First-principles data

| Crystal | System | Theory | Remark | net Bader charge of the chlorine atom in the ground state [e] | Final-state partial charge on Cl from Bader analysis, including the charge of the core hole [e] | Change in adsorbate Bader electron population from the ground state to the core-hole state (overestimates electron transfer) |
|---|---|---|---|---|---|---|
| amorphous Al$_2$O$_3$ surface with F at an areal density of 7.2 atoms/nm² | Cl atom (bonded to Al of the surface) of reacted BCl3 (split into BCl2 (on O) and Cl (on Al)), adsorption density 0.90 nm⁻² | r2SCAN on r2SCAN+rVV10 geometries | one small patch, and a learned potential made the glass; the surface is metastable, as it has a lower form; other products may be lower | -0.79 | 0.05 | 0.14 |